Compound	Symmetry	Method	Fermi level relative to the VBM at room temperature [eV]	log10 of the free hole concentration in cm⁻³ at room temperature
NdZnSbO	P4/nmm, #129	py-sc-fermi, on r2SCAN's energies with HSE06's band edges	-0.09	20.8